When CdTa$_{3}$B$_{8}$ (P6/mmm) is calculated with SevenNet-0 (machine-learned potential) (remark: without LO-TO splitting), the top zone-centre optical mode is 692 cm^-1. We ran PBEsol on Hf$_{2}$PdN (P6$_{3}$/mmc) and found that its bulk modulus B is 192 GPa. We ran HSE12s+SOC on nine-layer rhombohedral BaRuO$_{3}$ (uniaxial ε_[0001] = +1.6%, ε$_{⊥}$ = 0) (remark: doubtful) and found that its computed minimum vertical band gap is 0.216 eV. We ran Stillinger-Weber (force field) on CdHg$_{2}$ZnTeS$_{3}$ (Amm2) and found that its atomic volume is 25.8 Å³ per atom.